First-principles data

hexagonal ordered Na0.5Li0.5Pd (space group P-6m2, hexagonal) by DFT (r2SCAN) -> ρ_calc 6.56 g/cm^3, decomposition energy ΔE_d (compound minus competing phases) 63 meV per atom, cohesive energy per atom 2.94 eV/atom, density of states at the Fermi level 0.29 per eV per atom
monoclinic bismuth ferrite (BiFeO3) (space group Cc, monoclinic) by DFT (r2SCAN) -> ρ_calc 7.70 g/cm^3, decomposition energy ΔE_d (compound minus competing phases) 5 meV per atom, cohesive energy per atom 4.58 eV/atom; vs measured: BiFeO3 (R3c): density 8.31 g/cm³ (polycrystal, pycnometer)
monoclinic niobium oxynitride (NbON) (space group C2/m, monoclinic) by DFT (r2SCAN) -> ρ_calc 5.03 g/cm^3, decomposition energy ΔE_d (compound minus competing phases) 58 meV per atom, cohesive energy per atom 6.62 eV/atom
rhombohedral rubidium hexafluorobromate (RbBrF6) (space group R-3m, rhombohedral) by DFT (r2SCAN) -> ρ_calc 3.50 g/cm^3
monoclinic strontium thallium arsenide Sr3TlAs3 (space group Cm, monoclinic) by DFT (r2SCAN) -> ρ_calc 5.43 g/cm^3, decomposition energy ΔE_d (compound minus competing phases) 81 meV per atom, cohesive energy per atom 3.32 eV/atom, density of states at the Fermi level 0.10 per eV per atom
tetragonal Ba2NF (space group I41/amd, tetragonal) by DFT (r2SCAN) -> ρ_calc 5.52 g/cm^3, cohesive energy per atom 4.36 eV/atom
monoclinic magnesium vanadium nitride Mg2VN3 (space group Cc, monoclinic) by DFT-PBEsol -> ρ_calc 3.47 g/cm^3
rhombohedral intermetallic Li2MgGa3 (space group R-3m, rhombohedral) by DFT (r2SCAN) -> ρ_calc 4.13 g/cm^3, cohesive energy per atom 2.50 eV/atom, density of states at the Fermi level 0.219 per eV per atom
cubic yttrium indium phosphide YIn7P8 (space group F-43m, cubic) by DFT (r2SCAN) -> ρ_calc 4.47 g/cm^3, cohesive energy per atom 3.46 eV/atom
orthorhombic In3P2SBr (space group Pmn21, orthorhombic) by r²SCAN+rVV10 -> ρ_calc 4.50 g/cm^3, decomposition energy ΔE_d (compound minus competing phases) 41 meV per atom, cohesive energy per atom 3.34 eV/atom
trigonal BiGa4AsTe4 (space group P3m1, trigonal) by r²SCAN+D4 -> ρ_calc 5.76 g/cm^3, decomposition energy ΔE_d (compound minus competing phases) 70 meV per atom
B2 CaCd by DFT (r2SCAN) -> ρ_calc 4.55 g/cm^3, decomposition energy ΔE_d (compound minus competing phases) -41 meV per atom, cohesive energy per atom 1.95 eV/atom, density of states at the Fermi level 0.59 per eV per atom
rhombohedral Sr2AsH (space group R-3m, rhombohedral) by DFT (r2SCAN) -> ρ_calc 3.77 g/cm^3, decomposition energy ΔE_d (compound minus competing phases) 140 meV per atom
tetragonal strontium copper silicide SrCu3Si (space group P4/nmm, tetragonal) by DFT (r2SCAN) -> ρ_calc 5.81 g/cm^3, decomposition energy ΔE_d (compound minus competing phases) 54 meV per atom, cohesive energy per atom 3.83 eV/atom, density of states at the Fermi level 0.49 per eV per atom
rhombohedral Hg3ZnSCl6 (space group R3, rhombohedral) by DFT (r2SCAN) -> ρ_calc 4.73 g/cm^3, decomposition energy ΔE_d (compound minus competing phases) 73 meV per atom, cohesive energy per atom 2.04 eV/atom
monoclinic KTl2BS3 (space group Cm, monoclinic) by DFT (r2SCAN) -> ρ_calc 4.87 g/cm^3, decomposition energy ΔE_d (compound minus competing phases) 44 meV per atom, cohesive energy per atom 3.59 eV/atom
tetragonal mercury(II) molybdate (HgMoO4) (space group I41/a, tetragonal) by r²SCAN+D4 -> ρ_calc 7.76 g/cm^3, decomposition energy ΔE_d (compound minus competing phases) 29 meV per atom
double perovskite La2MgZrO6 by DFT-PBEsol -> ρ_calc 6.21 g/cm^3
hexagonal platinum gold boride Pt3AuB (space group P-62m, hexagonal) by DFT (r2SCAN) -> ρ_calc 18.36 g/cm^3, decomposition energy ΔE_d (compound minus competing phases) 53 meV per atom, cohesive energy per atom 5.49 eV/atom, density of states at the Fermi level 0.39 per eV per atom
rhombohedral zirconium tin fluoride ZrSnF6 (space group R-3, rhombohedral) by DFT (r2SCAN) -> ρ_calc 3.28 g/cm^3, decomposition energy ΔE_d (compound minus competing phases) 82 meV per atom, cohesive energy per atom 5.13 eV/atom; vs measured: ZrSnF6 (phase not stated): density 4.21 g/cm³ (298 K)
trigonal ordered NiHfSe0.5S1.5 (space group P3m1, trigonal) by r²SCAN+rVV10 -> ρ_calc 7.89 g/cm^3, decomposition energy ΔE_d (compound minus competing phases) 27 meV per atom, cohesive energy per atom 5.67 eV/atom
tetragonal magnesium zirconium sulfide MgZrS2 (space group P4/mmm, tetragonal) by DFT-PBEsol -> ρ_calc 4.29 g/cm^3, density of states at the Fermi level 0.56 per eV per atom
hexagonal ytterbium copper germanide YbCuGe (space group P63/mmc, hexagonal) by BEEF-vdW -> ρ_calc 8.55 g/cm^3, density of states at the Fermi level 1.39 per eV per atom; vs measured: YbCuGe (hexagonal): density 9.49 g/cm³ (298 K)
CsKCuI3 (space group Cmcm), no spin by r²SCAN+rVV10 -> ρ_calc 4.26 g/cm^3, cohesive energy per atom 2.89 eV/atom